Calculated properties

amorphous indium gallium oxide with an atomic In:Ga ratio of 1:5, O atom (bonded to 3 Ga; 2.90 Å from the defect) at an O vacancy holding one H (charge +1; as H on metal; the missing O was bonded to 4 Ga; nearest metals Ga at 1.9 Å, Ga at 2.2 Å, Ga at 2.3 Å, Ga at 2.5 Å and Ga at 3.3 Å) by HSE06 on r2SCAN geometries (remark: such values missed their lab check; a learned potential made the glass) → ¹⁷O NMR quadrupolar coupling parameter C_Q 5.78 MHz